Simulation summary

1. SiC in P6_3mc, Cl_C at an a-type edge threading dislocation, 4H polytype, Burgers vector 1/3⟨11-20⟩, line along [0001], glide plane (1-100), lowest core structure found, one defect per 10.1 Å of line: HSE06 on r2SCAN geometries (remark: the same calculation in r2SCAN missed its lab check in Si; may not be converged with the cell's size; a better reconstructed core would probably bind less) dislocation binding energy for a Fermi level 0.97 eV above the valence band maximum, positive if attractive 4.76 eV, dislocation binding energy for a Fermi level 1.89 eV above the valence band maximum, positive if attractive 6.53 eV